DFT results

## CuMg2InSe4 (space group I-42m), (110) surface
DFT (r2SCAN) results
surface energy per unit area: 0.5 J/m²

## BTb (space group Cmcm, no. 63)
r2SCAN+rVV10 results
atomic volume: 18 Å³/atom

## 10H-SZn
DFT (r2SCAN) results
shear modulus μ: 36 GPa
E: 93 GPa
measured: SZn (F-43m): Young's modulus = 73.8 GPa (multispectral grade, hot isostatically pressed); SZn (cubic, F-43m): shear modulus = 33 GPa (polycrystal, 293 K)

## CHf2N4 (space group P-3m1, no. 164), temperature: 300
PET-OMAD, anharmonic (SCPH), static frequency at 300 K, on a structure that the potential relaxed and DFT didn't results
lowest static optical phonon frequency at Γ (SCPH, ML potential, 300 K): 113 cm⁻¹

## NbS4W (space group Pmmn, no. 59)
r2SCAN+rVV10 results
heat of formation: -1.1 eV per atom

## Fe5Ni4 (space group I4/mmm, no. 139)
DFT (r2SCAN) results
maximum local magnetic moment: 2.95 μB
saturation magnetisation μ_0M_s: 1.94 T
absolute spin polarisation at the Fermi level: 59 %
energy by which FM order is favored over the best competing order: 34 meV per magnetic atom

## K2Nb3F9 (space group P-1), (1-10) surface
DFT (r2SCAN) results
surface energy per unit area: 0.2 J/m²

## KLuZnSe3 (space group Cmcm)
hybrid DFT (HSE06) results
atomic volume: 27 Å³/atom

## Cs3Ta(O2)4 (space group I-42m)
r2SCAN+rVV10 results
elongation of the Wulff shape: 1
flatness of the equilibrium crystal habit: 1.07
surface area fraction of the dominant form on the equilibrium crystal shape: 51 %
weighted surface energy γ̄ (Wulff shape): 0.41 J/m²
formation energy E_f of 5 nm NPs: -1.574 eV per atom
sphericity of the equilibrium crystal shape: 0.95

## Co2O6Sb (space group P-31m, no. 162)
r2SCAN+rVV10 results
magnetic moment: 0.1 Bohr magnetons per atom

## GaMn (space group P21, no. 4)
DFT (r2SCAN) results
shear modulus μ: 28 GPa
E: 75 GPa

## InAsSe (space group Pnma)
r2SCANh results
calculated smallest direct gap: 1.41 eV
calculated E_gap with SO coupling: 1.40 eV
density ρ: 5.24 g/cm^3
E_hull (compound itself excluded from the hull): 48 meV/atom

## thortveitite-type In2O7Si2
r2SCAN (on a learned potential's structures, which DFT didn't relax again where its forces were small, with any size correction from that potential's own relaxations) results
diffusion barrier of interstitial copper along the most favourable path: 0.629 eV

## Ag2AlZn (space group Pmm2, no. 25)
DFT (r2SCAN) results
magnetic moment: 0.0 Bohr magnetons per atom

## LaPd2Pt3 (space group P6/mmm, no. 191)
DFT (r2SCAN) results
atomic volume: 18 Å³/atom

## O3PrY (space group Pnma, no. 62)
DFT (r2SCAN) results
density ρ: 6.12 g/cm^3
E_hull (compound itself excluded from the hull): 26 meV/atom

## Rb2Se5 (space group P212121, no. 19)
r2SCAN+rVV10 results
elongation of the Wulff shape: 1.06
flatness of the equilibrium crystal habit: 1
surface area fraction of the dominant form on the equilibrium crystal shape: 27 %
weighted surface energy γ̄ (Wulff shape): 0.25 J/m²
formation energy E_f of 5 nm NPs: -0.645 eV per atom
sphericity of the equilibrium crystal shape: 0.912

## Ge2Sc (space group Cmcm, no. 63)
DFT-PBEsol results
magnetic moment: 0.0 Bohr magnetons per atom

## AsTeTh (space group P4/nmm, no. 129)
HSE06 with spin-orbit coupling results
HSE06 energy gap without minus with spin-orbit interaction: 0.00 eV

## Nb3Se2 (space group I4/mmm, no. 139)
vdW-DF3-opt2 results
density ρ: 7.49 g/cm^3
E_hull (compound itself excluded from the hull): 26 meV/atom
density of states at the Fermi level: 0.40 per eV per atom

## Be2Hf (space group P6/mmm, no. 191)
DFT (r2SCAN) results
atomic volume: 13 Å³/atom

## Fe3H4Li12O32P8Sn (space group P-1, no. 2)
r2SCAN+U results
remark: the magnetic order is undecided
maximum local magnetic moment: 3.52 μB
saturation magnetisation μ_0M_s: 0.08 T
energy by which FM order is favored over the best competing order: 0.0 meV per magnetic atom

## cubic Ge2In2O7
hybrid DFT (HSE06) results
heat of formation: -1.7 eV per atom

## Ca2GaNPb (space group P21/m, no. 11)
DFT (r2SCAN) results
magnetic moment: 0.0 Bohr magnetons per atom